DFT results

Crystal & Space group & System & Method & Remark & Result \\
\hline
Be$_4$Cu & I4/m, #87 & - & DFT-r2SCAN & - & mass density 3.87 g/cm³; E$_{compound}$ − E$_{competing}$ phases 41 meV atom⁻¹; atomisation energy per atom 3.87 eV/atom; DOS(E$_F$) 0.18 per eV per atom \\
Re$_2$Rb$_4$O$_9$ & C2, #5 & nonmagnetic calculation & r2SCAN0 & - & E$_f$ -1.92 eV/atom \\
TiMoB2C & R3m & - & DFT-PBEsol & - & mass density 6.49 g/cm³; E$_{compound}$ − E$_{competing}$ phases 137 meV atom⁻¹; DOS(E$_F$) 0.54 per eV per atom \\
Sn$_2$CaSrO$_6$ & Pmmn, #59 & - & MPB, on r2SCAN with the gap of HSE06 & - & min. wavelength for anomalous dispersion (negative β$_2$) in a waveguide 605 nm \\
GaHg$_2$CuSe$_4$ & I-42m, #121 & temperature: 300 & DFT-HSE06 & - & lattice thermal conductivity along the most conductive direction at 300 K from the Boltzmann transport equation with HSE06 1.54 W m-1 K-1; isotropic average of κ$_l$ at 300 K in the absence of isotopic disorder (HSE06 Boltzmann transport calculation) 1.38 W m-1 K-1; τ$_{4ph}$⁻¹/τ$_{tot}$⁻¹ for heat-carrying phonons at T = 300 K (HSE06, Boltzmann equation) 31.0 %; phonon MFP at 50% of cumulative κ$_L$ at 300 K from the HSE06 Boltzmann transport equation 37.8 nm; phonon thermal conductivity along a at 300 K from the BTE with HSE06 force constants 1.54 W m-1 K-1; lattice thermal conductivity along the b axis at 300 K from the Boltzmann transport equation with HSE06 1.54 W m-1 K-1 \\
Sn$_2$Cs$_6$O$_7$ & P2$_1$/c, #14 & (10-1) slab & DFT-r2SCAN & - & surface energy σ 0.32 J m⁻² \\
Pd$_2$ZnS$_3$ & I-4m2, #119 & - & DFT-r2SCAN & - & net spin moment 0.00 μB per atom \\
Al$_2$H$_3$F$_3$ & R32, #155 & - & DFT-r2SCAN & - & cell volume per atom 9.7 Å³ per atom \\
Gd$_2$Si$_3$O$_9$ & P6$_3$/mcm, #193 & - & DFT-r2SCAN & without LO-TO splitting & ω$_{max}$(Γ) 1077 cm^-1 \\
MgCaLiAsTe & P3m1, #156 & - & DFT-r2SCAN & - & bulk modulus K 45 GPa \\
CuPt2BS4 & P42/mcm & temperature: 300 & Boltzmann equation in PET-MAD, on a structure that the potential relaxed and DFT didn't & - & relative coherence contribution to the lattice thermal conductivity at 300 K (BTE, machine-learned potential) 1.33 %; relative contribution of four-phonon processes to the scattering of heat-carrying modes at 300 K, from the Boltzmann transport equation with a machine-learned potential 7.4 %; κ-weighted median phonon MFP (MLIP, BTE, 300 K) 128.6 nm; κ$_L$ along a at 300 K (MLIP, BTE) 19.89 W m-1 K-1; bb component of the lattice thermal conductivity tensor at 300 K (BTE with MLIP force constants) 19.89 W m-1 K-1; lattice thermal conductivity along the c axis at 300 K (BTE, MLIP) 12.41 W m-1 K-1 \\
Ni$_2$ZnSeO$_6$ & R-3, #148 & temperature: 300 & r2SCAN+U & - & Γ$_{4ph}$/Γ$_{total}$ of heat-carrying phonons at 300 K (r2SCAN+U, BTE) 10.5 %; phonon mean free path at 50% cumulative lattice thermal conductivity at 300 K (BTE, r2SCAN+U) 17.0 nm \\
La$_2$C$_2$N & I4$_1$/amd, #141 & - & DFT-r2SCAN & - & middle principal plasma frequency normalised by the highest 1; fraction of incident solar radiation absorbed by a flat surface 60 %; visible light transmission (VLT) at 200 nm film thickness 1 %; −ε$_1$/ε$_2$ at 555 nm 0.00; reflectivity at 555 nm 26 %; reflectance contrast between polarisations at 555 nm 18 points \\
WTiLi$_2$O$_6$ & R3, #146 & - & r2SCANh & - & calculated direct band gap 5.01 eV; mass density 5.44 g/cm³ \\
PaLuO$_4$ & R-3m, #166 & - & DFT-r2SCAN & - & shear modulus 96 GPa; modulus of elasticity in tension 249 GPa \\
Sm$_5$CsTe$_8$ & C2/m, #12 & - & DFT-HSE06 & 4f levels left out & calculated direct band gap 1.67 eV; calculated band gap with SOC 1.26 eV \\
Ba(BrO3)2 & Pa-3 & - & r2SCAN+rVV10 & - & net spin moment 0.00 μB per atom \\
ScBiS$_3$ & Pnma, #62 & - & DFT-r2SCAN & - & net spin moment 0.00 μB per atom \\
BiLi$_2$SbSe$_4$ & R-3m, #166 & - & r2SCAN+rVV10 & - & E$_f$ -0.77 eV/atom \\
InHgAgS$_3$ & C222$_1$, #20 & - & r2SCAN+rVV10 & - & mass density 5.93 g/cm³; E$_{compound}$ − E$_{competing}$ phases 15 meV atom⁻¹; atomisation energy per atom 3.07 eV/atom \\
CdBe5Se6 & P-4m2 & (100) surface & DFT-r2SCAN & - & surface energy σ 0.48 J m⁻² \\
Cd$_2$AgTlTe$_4$ & Pmn2$_1$, #31 & - & DFT-HSE06 & - & calculated E$_g$ 0.75 eV \\
SrMnC$_2$O$_6$ & R-3c, #167 & - & r2SCAN+U & - & cell volume per atom 12.2 Å³ per atom \\
CrKCs$_2$F$_6$ & Fm-3m, #225 & - & r2SCAN, quasi-harmonic to first order & - & direction-averaged linear expansion coefficient α$_L$(300 K) computed with the r2SCAN functional 25.5 ppm/°C; r2SCAN Grüneisen parameter γ at 300 K 1.49; r2SCAN thermal pressure coefficient at 300 K 2.99 MPa/K \\